Q: What does r2SCAN+rVV10 give for a t-Hf0.5Zr0.5O2 (101) slab in vacuum (P42/nmc, 6 cation layers) (Miller indices for a 3.6 × 3.6 × 5.2 Å cell, alternate Hf and Zr planes, bare, 2 Sm_Hf and 1 V_O per 45 Å² of cell area, dopants placed mid-slab) (remark: not checked against measurements; the doped film is only metastable)?
A: The effective coordination number averaged over Sm sites is 7.4, the mean Sm bond distance is 2.359 Å, the average q_Bader(Sm) is 2.15 e, the nearest-neighbor Sm–Sm distance is 3.55 Å, the minimum distance between Sm and the oxygen vacancy is 4.07 Å and the average change in host bond vectors far from the dopant sites is 0.14 Å.